DFT results

crystal & space group & method & result \\
\hline
LaPd2Ga & Pnma & DFT (PBEsol) & magnetic moment 0.00 μB per atom \\
TaNi & Cmcm, #63 & r2SCAN meta-GGA & K0 231 GPa \\